Computed values

[r2SCAN] CuAg (space group Pmma, no. 51): density = 9.837 g/cm³, mean distance to the nearest neighbour = 2.661 Å, mean distance from Ag to its 12 nearest neighbours = 2.743 Å, mean distance from Cu to its 12 nearest neighbours = 2.730 Å; vs measured: CuAg (amorphous): density = 9.75 g/cm³ (metallic glass)
[N12] ScHfCu (space group P4/nmm), (100) surface, 6.3 Å film: work function = 3.19 eV
[HSE06] GaAl3As2Sb2 (space group P3m1), Hg substituting for Ga, 1 in 4: calculated widest gap near the Fermi level = 0.485 eV, calculated gap between filled and empty levels = 0.000 eV
[r2SCAN] Ti3Ir2Ge3 (space group P-62m), (10-10) surface, 18.3 Å film: surface energy = 2.10 J/m2
[HISS] BaNiCu₂ (space group R-3m, no. 166), (11-20) facet, 4.2-Å-thick slab (remark: doubtful: it includes the strain energy of another functional's geometry): surface energy = 0.85 J/m2
[HSE06] Pb₅SnSe₆ (space group Amm2, no. 38), isolated sheet, 1 layer thick (remark: doubtful): electron affinity = 2.86 eV
[HSE06] ScAuSn (space group P6₃mc, no. 186), (10-10) facet, 3.9-Å-thick slab (remark: doubtful: it includes the strain energy of another functional's geometry): surface energy = 1.35 J/m2
[r2SCAN] low-temperature orthorhombic sodium cyanide (space group Pmmn, no. 59), (001) facet, 4.9-Å-thick slab: ionization energy = 7.43 eV
[PBEsol] Y₈PSe₄S₃ (space group R-3m, no. 166), neutral vacant selenium site (site 2 of 2), periodic cell with 32 atoms: density of states within about 0.4 eV of the Fermi level = 0.381 states/eV per atom
[r²SCAN+rVV10] Sc₄Rh₂CoPd (space group R-3m, no. 166), neutral cobalt on the palladium site, 32-atom host supercell, chemical potentials taken from the elemental phases (remark: doubtful: the cells may be in different spin or electronic states, so their differences needn't come from the stated change): defect formation energy = 0.27 eV
[PBEsol] Hf₂Ti₃CN₄ (space group I4mm, no. 107): elastic constant C33 = 555.4 GPa, elastic constant C44 = 155.3 GPa, Poisson's ratio (Hill average) = 0.225, longitudinal speed of sound in a polycrystal = 7.561 km/s, transverse speed of sound in a polycrystal = 4.503 km/s, elastic Debye temperature = 680.3 K
[optB88-vdW] Pd4Au2Cu5 (space group C2/m), (100) surface, 19.2 Å film: work function = 4.87 eV
[LDA] ZnPSeS₂ (space group C2/m, no. 12), isolated sheet, number of layers: 2: electron affinity = 4.35 eV
[HSE06] GeGa4Se7 (space group Pc), As substituting for Se (site 2 of 7), 1 in 28: substitution energy = 1.72 eV
[HSE06] hafnium triselenide (space group P2₁/m, no. 11), chromium atom occupying a hafnium lattice site, 1 in every 8 substituted (remark: doubtful: it includes the strain energy of another functional's geometry): substitution energy = 3.69 eV
[HSE12] SrAu6Ga4 (space group P-6m2): density of states within about 0.4 eV of the Fermi level = 0.277 states/eV per atom